Simulation summary

AlScCu₂S₄ [I4̄2m]
functional: r2SCAN
volume per atom: 19.5 Å³ per atom

GaIn₂La₃ [P3̄m1], uniaxially strained by -1.5% along [112̄0]
functional: PBEsol
volume per atom: 28.1 Å³ per atom